Calculated properties

a Si dangling bond (backed by two Si and one Ge) near the interface of HfO2/SiO2 on Si0.75Ge0.25(001) strained to Si, 0.4 Å into the Si0.75Ge0.25 from interface 1, the upper (001) face of Si0.75Ge0.25 against SiO2, total charge 0, reaction: Si-H + HF → Si-F + H2 | HISS (remark: one path at one site in one model; the molecule starts bonded to another atom; not checked against measurements) | energy of the initial state relative to the neutral passivated site alone and HF in the gas: -0.90 eV